Computed values

formula & space group & method & result \\
\hline
ReLiK$_2$O$_4$ & I-4 & r²SCAN & electron mass (in the ab plane) 6.3 m_e; electron mass (along c) 9.3 m_e \\
K$_2$Ge$_3$Br$_8$ & C2/m & r²SCAN+rVV10 & electron mass (along b) 0.34 m_e; electron mass (along c) 0.57 m_e; electron mass (normal to the bc plane) 1.9 m_e \\
C$_7$H$_6$FNS & P-1 & r²SCAN+rVV10 & electron mass (at 10° from a) 2.8 m_e; electron mass (at 10° from b) 6.7 m_e \\
Co$_4$Li$_3$O$_8$ & R-3m & r²SCAN+U & electron mass (in the ab plane) 7.2 m_e \\
Pa6NpN12 & R-3 & r²SCAN & electron mass (in the ab plane) 36 m_e; electron mass (along c) 38 m_e \\
TbPr$_2$Na$_3$Te$_6$ & C2/m & r²SCAN+rVV10 & electron mass (along a) 0.40 m_e; electron mass (along b) 0.40 m_e; electron mass (normal to the ab plane) 0.57 m_e \\
AuLaCaTe$_3$ & Cmcm & r²SCAN+rVV10 & electron mass (along a) 0.40 m_e; electron mass (along b) 0.68 m_e; electron mass (along c) 0.99 m_e \\
Na$_5$SbS$_4$Br$_2$ & Amm2 & r²SCAN+rVV10 & electron mass (along a) 0.84 m_e; electron mass (along b) 1.4 m_e; electron mass (along c) 2.4 m_e \\
FeBa$_2$O$_3$F & P4/nmm & r²SCAN+U & electron mass (in the ab plane) 25 m_e \\
InCuFrF$_6$ & Imma & r²SCAN & electron mass (along a) 3.7 m_e; electron mass (along c) 25 m_e; electron mass (along b) 26 m_e \\
PuNaO$_4$ & P2$_1$/c & r²SCAN & electron mass (along c) 2.2 m_e; electron mass (along b) 2.7 m_e \\
C$_{14}$H$_{13}$AgClN$_5$O$_4$ & P2$_1$/m & r²SCAN+rVV10 & electron mass (at 13° from [10−1]) 0.70 m_e; electron mass (at 5° from [101]) 5.2 m_e \\
InSnS2Br & P21/m & r²SCAN+rVV10 & electron mass (at 7° from c) 0.23 m_e; electron mass (along b) 0.76 m_e; electron mass (at 7° from the normal to the bc plane) 2.2 m_e \\
CaYAgS3 & Cmcm & r²SCAN & electron mass (along a) 0.48 m_e; electron mass (along c) 1.4 m_e; electron mass (along b) 1.6 m_e \\
EuKPS$_4$ & P2$_1$/m & r²SCAN+rVV10 & electron mass (along b) 0.61 m_e; electron mass (at 20° from a) 0.89 m_e; electron mass (at 4° from [101]) 2.0 m_e \\
RuBaSbO$_6$ & P312 & r²SCAN & electron mass (in the ab plane) 2.2 m_e; electron mass (along c) 6.0 m_e \\
Al$_2$O$_3$ & C2/m & r²SCAN & electron mass (along b) 0.42 m_e; electron mass (at 21° from [10−1]) 0.43 m_e; electron mass (at 3° from [101]) 0.46 m_e \\
NaB$_6$C$_6$N$_{12}$H$_{30}$I & R-3 & r²SCAN+rVV10 & electron mass (in the ab plane) 2.0 m_e; electron mass (along c) 0.97 m_e \\
UTl$_2$CsCl$_6$ & R3 & r²SCAN+U & electron mass (in the ab plane) 1.9 m_e; electron mass (along c) 1.3 m_e \\
Mo$_3$S$_7$Cl$_4$ & P2$_1$/c & r²SCAN+rVV10 & electron mass (along c) 0.75 m_e; electron mass (along b) 2.7 m_e; electron mass (normal to the bc plane) 26 m_e \\
MgRbP & P4/nmm & r²SCAN+rVV10 & electron mass (in the ab plane) 0.29 m_e; electron mass (along c) 0.49 m_e \\
In$_2$Rb$_3$CsBr$_6$ & C2/m & r²SCAN+rVV10 & electron mass (along b) 0.40 m_e; electron mass (at 3° from the normal to the ab plane) 0.63 m_e; electron mass (at 3° from a) 1.4 m_e \\
VTaInO$_6$ & C2/c & r²SCAN+U & electron mass (at 2° from a) 1.5 m_e; electron mass (along b) 3.7 m_e; electron mass (at 2° from the normal to the ab plane) 5.4 m_e \\
ScY$_3$S$_6$ & P2$_1$/m & r²SCAN & electron mass (along b) 0.49 m_e; electron mass (normal to the ab plane) 1.1 m_e; electron mass (along a) 2.6 m_e \\